Task: estimate the r²SCAN result for a (101) slab of orthorhombic In3Te2S (space group Imm2, no. 44).
Answer: surface energy σ 0.16 J/m^2

Task: estimate the r²SCAN result for the (10-11) surface of Ir4Ge3Sb6Te3 (space group R-3) (remark: may be polar).
Answer: surface energy σ 0.92 J/m^2

Task: estimate the r2SCAN+rVV10 result for the (120) surface of Cu2Mg2Hg3CdGa2Te10 (space group C2) (remark: may be polar).
Answer: surface energy σ 0.47 J/m^2

Q: What does r²SCAN give for a (01-12) slab of trigonal TbAl2Ge2 (space group P-3m1, no. 164)?
A: The surface energy σ is 0.74 J/m^2.

Task: estimate the r²SCAN result for a (10-1-1) slab of triclinic GeSiB38As38 (space group P1, no. 1) (remark: may be polar).
Answer: surface energy σ 1.68 J/m^2

Task: estimate the r2SCAN+D4 result for a (11-21) slab of alpha-Zr.
Answer: surface energy σ 1.91 J/m^2
In experiments on Zr (α (hcp), P63/mmc), the mean surface energy is 1.9 J/m².

Q: What does r2SCAN+rVV10 give for a (130) slab of orthorhombic ZnI2 (space group Ibam, no. 72)?
A: The surface energy σ is 0.12 J/m^2.

Task: estimate the r²SCAN result for a (001) slab of orthorhombic Cu3TeSe2 (space group Imm2, no. 44).
Answer: surface energy σ 0.33 J/m^2